When hexagonal BiLiBa (space group P63/mmc, No. 194) is calculated with r2SCAN, the elastic stiffness constant C13 is 17.09 GPa, the elastic stiffness constant C33 is 43.43 GPa, the elastic stiffness constant C44 is 24.75 GPa, the Voigt-Reuss-Hill Poisson ratio ν_VRH is 0.184, the polycrystalline longitudinal sound velocity is 3.223 km s⁻¹ and the transverse elastic wave velocity in the polycrystal is 2.007 km s⁻¹.
When tetragonal CuOsSc2 (space group P4/mmm, No. 123) is calculated with r2SCAN, the elastic stiffness constant C13 is 86.11 GPa, the elastic stiffness constant C33 is 156.6 GPa, the elastic stiffness constant C44 is 61.84 GPa, the Voigt-Reuss-Hill Poisson ratio ν_VRH is 0.296, the polycrystalline longitudinal sound velocity is 4.835 km s⁻¹ and the transverse elastic wave velocity in the polycrystal is 2.602 km s⁻¹.
When tetragonal CuPd2Sn (space group P4/mmm, No. 123) is calculated with HSE06, the elastic stiffness constant C13 is 134.5 GPa, the elastic stiffness constant C33 is 191.8 GPa, the elastic stiffness constant C44 is 64.12 GPa, the Voigt-Reuss-Hill Poisson ratio ν_VRH is 0.357, the polycrystalline longitudinal sound velocity is 4.435 km s⁻¹ and the transverse elastic wave velocity in the polycrystal is 2.094 km s⁻¹.
We ran HSE12s on hexagonal europium (space group P63/mmc, No. 194) and found that its elastic stiffness constant C13 is 1.95 GPa, its elastic stiffness constant C33 is 29.20 GPa, its elastic stiffness constant C44 is 3.99 GPa, its max. atomic spin moment m_s is 7.300 μB, its Voigt-Reuss-Hill Poisson ratio ν_VRH is 0.294 and its polycrystalline longitudinal sound velocity is 1.975 km s⁻¹. Experimentally, Eu (Im-3m) has a Poisson's ratio of 0.152 (298 K) and a longitudinal speed of sound of 1.931 km/s (293 K). Experimentally, Eu (bcc, Im-3m) has an ordered moment of 5.9 μB (for Eu, neutron diffraction).
We ran r2SCAN on tetragonal Ba5As2OTe (space group P4/mmm, No. 123) and found that its elastic stiffness constant C13 is 18.14 GPa, its elastic stiffness constant C33 is 64.20 GPa, its elastic stiffness constant C44 is 16.67 GPa, its Voigt-Reuss-Hill Poisson ratio ν_VRH is 0.255, its polycrystalline longitudinal sound velocity is 3.617 km s⁻¹ and its transverse elastic wave velocity in the polycrystal is 2.073 km s⁻¹.
We ran r2SCAN on RbIrS2 (space group P-3m1) and found that its elastic stiffness constant C13 is 38.83 GPa, its elastic stiffness constant C33 is 121.9 GPa, its elastic stiffness constant C44 is 33.11 GPa, its Voigt-Reuss-Hill Poisson ratio ν_VRH is 0.268, its polycrystalline longitudinal sound velocity is 4.507 km s⁻¹ and its transverse elastic wave velocity in the polycrystal is 2.538 km s⁻¹.
We ran PBEsol on ScGaAlN3 (space group P3m1) and found that its elastic stiffness constant C13 is 93.96 GPa, its elastic stiffness constant C33 is 505.0 GPa, its elastic stiffness constant C44 is 118.4 GPa, its Voigt-Reuss-Hill Poisson ratio ν_VRH is 0.244, its polycrystalline longitudinal sound velocity is 8.946 km s⁻¹ and its transverse elastic wave velocity in the polycrystal is 5.203 km s⁻¹.
We ran LDA on hexagonal VNbLi2S4 (space group P-6m2, No. 187) and found that its elastic stiffness constant C13 is 44.64 GPa, its elastic stiffness constant C33 is 147.0 GPa, its elastic stiffness constant C44 is 59.06 GPa, its Voigt-Reuss-Hill Poisson ratio ν_VRH is 0.212, its polycrystalline longitudinal sound velocity is 6.658 km s⁻¹ and its transverse elastic wave velocity in the polycrystal is 4.023 km s⁻¹.
We ran r2SCAN on rhombohedral CdRb4As2 (space group R-3m, No. 166) (constrained to the K4CdAs2 lattice) and found that its elastic stiffness constant C13 is 14.24 GPa, its elastic stiffness constant C33 is 44.84 GPa, its elastic stiffness constant C44 is 4.35 GPa, its Voigt-Reuss-Hill Poisson ratio ν_VRH is 0.360, its polycrystalline longitudinal sound velocity is 2.953 km s⁻¹ and its transverse elastic wave velocity in the polycrystal is 1.380 km s⁻¹.
We ran r2SCAN on VCu3 (space group P63/mmc) (remark: not the ground state) and found that its elastic stiffness constant C13 is 72.51 GPa, its elastic stiffness constant C33 is 238.6 GPa, its elastic stiffness constant C44 is 46.14 GPa, its max. atomic spin moment m_s is 2.066 μB, its Voigt-Reuss-Hill Poisson ratio ν_VRH is 0.337 and its polycrystalline longitudinal sound velocity is 4.993 km s⁻¹.
When rhombohedral Li2TeI6 (space group R-3, No. 148) is calculated with rVV10, the elastic stiffness constant C13 is 10.04 GPa, the elastic stiffness constant C33 is 25.87 GPa, the elastic stiffness constant C44 is 7.40 GPa and the Voigt-Reuss-Hill Poisson ratio ν_VRH is 0.275.
When trigonal GaIrCr (space group P3m1, No. 156) is calculated with HSE06, the elastic stiffness constant C13 is 92.78 GPa, the elastic stiffness constant C33 is 322.5 GPa, the elastic stiffness constant C44 is 74.99 GPa, the max. atomic spin moment m_s is 3.571 μB, the Voigt-Reuss-Hill Poisson ratio ν_VRH is 0.333 and the polycrystalline longitudinal sound velocity is 4.731 km s⁻¹.
We ran LDA on trigonal SrB2O3F2 (space group P31m, No. 157) and found that its elastic stiffness constant C13 is 43.26 GPa, its elastic stiffness constant C33 is 143.0 GPa, its elastic stiffness constant C44 is 56.52 GPa, its Voigt-Reuss-Hill Poisson ratio ν_VRH is 0.217, its polycrystalline longitudinal sound velocity is 7.033 km s⁻¹ and its transverse elastic wave velocity in the polycrystal is 4.230 km s⁻¹.
We ran LDA on GaAl3P3Sb (space group R3m) and found that its elastic stiffness constant C13 is 40.69 GPa, its elastic stiffness constant C33 is 154.3 GPa, its elastic stiffness constant C44 is 39.96 GPa, its Voigt-Reuss-Hill Poisson ratio ν_VRH is 0.260, its H_V (empirical estimate) is 6.766 GPa and its polycrystalline longitudinal sound velocity is 6.299 km s⁻¹.
We ran HSE06 on InAsS4 (space group I-4) and found that its elastic stiffness constant C13 is 15.84 GPa, its elastic stiffness constant C33 is 29.37 GPa, its elastic stiffness constant C44 is 15.69 GPa, its Voigt-Reuss-Hill Poisson ratio ν_VRH is 0.240, its polycrystalline longitudinal sound velocity is 3.050 km s⁻¹ and its transverse elastic wave velocity in the polycrystal is 1.784 km s⁻¹.
When NbAu2Co (space group P4/mmm) is calculated with HSE06 (remark: doubtful: the cell isn't fully relaxed), the elastic stiffness constant C13 is 132.2 GPa, the elastic stiffness constant C33 is 198.8 GPa, the elastic stiffness constant C44 is 69.05 GPa, the max. atomic spin moment m_s is 2.477 μB and the Voigt-Reuss-Hill Poisson ratio ν_VRH is 0.349.